{"compound": "a-InGaZnO4 (low density, 5.53 g/cc)", "system": "Ga atom (bonded to 4 O; 2.92 Å from the defect) at interstitial H (charge +1; as a hydroxyl; nearest metals Zn at 2.4 Å, In at 2.6 Å, In at 2.7 Å, Ga at 2.9 Å and In at 3.4 Å)", "method": "HSE06 on r²SCAN geometries", "remark": "such values missed their lab check; a learned potential made the glass; includes a lasting rearrangement of the glass", "C_Q(⁷¹Ga) [MHz]": -12.9}